DFT results

Ga3Al4P3As4 (R3m), lattice parameters set to In3Al4P3As4 values / GGA-PBEsol / theoretical energy band gap: 0.63 eV